DFT-r2SCAN run on AgCu₂S₂O₁₀ [C2/m, #12], at 2.5 GPa (remark: doubtful: a label or description may not fit the structure that was computed) finished: longest center-to-vertex distance in the Ag coordination polyhedron = 2.196 Å